Calculated properties

## CsCaHF2 in P4/mmm
AFQMC results
cohesive energy: 4.005 eV/atom